First-principles data

| compound | symmetry | case | theory | remark | result | lab value |
|---|---|---|---|---|---|---|
| GaAlB2N4 | No. 156 | - | HSE06@PBE | - | computed minimum direct band gap 5.091 eV | - |
| Zn2SnGeO6 | No. 146 | - | WC | - | computed width of the largest electronic gap close to EF 1.399 eV; computed electronic gap between occupied and empty levels 1.399 eV | - |
| CsZrBr3 | P63/mmc | (10-10) surface, 20.7 Å film | PET-MAD-S 1.6 (machine-learned potential) | - | surface energy per unit area 0.1 J/m^2 | - |
| CaPbF4 | P21/m | O substituting for F (site 1 of 4), 6.25% O | PBEsol+D3 | - | net magnetic moment of the simulation cell (spin only) 1 Bohr magnetons; largest local magnetic moment (spin contribution) 0.442 Bohr magnetons | - |
| L12 NiPt3 | - | - | PBEsol | - | density of electronic states g(E) within roughly 0.4 eV on either side of the Fermi level 1.471 states/eV per atom; spin polarisation of the electronic states near the Fermi level -24.94 %; largest local magnetic moment (spin contribution) 0.570 Bohr magnetons; direction-averaged ωp 7.159 eV; direction-averaged resistivity scaling figure of merit (ρ0λ) 4.394 10⁻¹⁶ Ω m²; mixing enthalpy (reference states: Ni and Pt, both in space group Fm-3m) -64.19 meV per atom | - |
| NbVO5 | Cm | (010) surface, 3.7 Å film | r2SCAN | - | VBM depth below vacuum 7.1 eV | - |
| wurtzite MgTe | P63mc | (10-10) surface, 4.0 Å film | PBEsol | - | VBM depth below vacuum 5.8 eV | - |
| LaLuY2O6 | No. 8 | - | r2SCAN | - | computed band gap 4.5 eV | - |
| WAl5 | No. 182 | neutral Al(W), calculated in a cell of 36 atoms | revTPSS | - | density of electronic states g(E) within roughly 0.4 eV on either side of the Fermi level 0.290 states/eV per atom | - |
| CuTaS3 | No. 62 | (001) slab, 11.7 Å thick layer | PBEsol | - | surface energy per unit area 0.2 J/m^2 | - |
| TaNbAl6 | No. 12 | neutral Vac(Al) (next to 8 Al, 3 Nb and 1 Ta), 24-site supercell, all Δμ = 0 relative to the elemental phases | LDA | doubtful: it includes the strain energy of another functional's geometry | defect formation energy 3.0 eV | - |
| PdAuSn2 | No. 164 | (10-10) slab, 10.8 Å thick layer | PBEsol | - | average nearest-neighbor distance ⟨dNN⟩ 2.714 angstrom; film thickness (nucleus to nucleus) 9.276 angstrom; minimum interatomic distance 2.681 angstrom | - |
| LiGaSe2 | P-4m2 | - | PBE0@PBE | - | computed band gap 2.9 eV | LiGaSe2 (Pna21): band gap = 3.65 eV (single crystal, 298 K) |
| In2Al3PAs4 | No. 44 | (010) slab, 6.2 Å thick layer | PBEsol | - | VBM depth below vacuum 5.1 eV | - |
| half-Heusler DyNiSb | - | (110) slab, 4.4 Å thick layer | PBEsol | - | average nearest-neighbor distance ⟨dNN⟩ 2.525 angstrom; film thickness (nucleus to nucleus) 2.437 angstrom; minimum interatomic distance 2.500 angstrom | - |
| PtNiSi2 | No. 99 | - | PBEsol | - | density of electronic states g(E) within roughly 0.4 eV on either side of the Fermi level 0.251 states/eV per atom | - |